First-principles data

r²SCAN molecular dynamics predicts that one impact of a neutral 8 eV He atom on bare W(100) (incident along the normal, on a line that passes 0.53 Å from W at the top and 1.73 Å from W 1.5 Å below the top, slab at 0 K) (remark: not checked against measurements; one trajectory, not a mean) has an outgoing kinetic energy of the scattered helium projectile of 7.56 eV, a kinetic energy of reflected helium normalised to its impact energy (E/E<sub>0</sub>) of 94.5 %, an exit angle of the scattered He from the surface normal of 45 degrees and a change in flight direction of the He projectile on reflection of 135 degrees.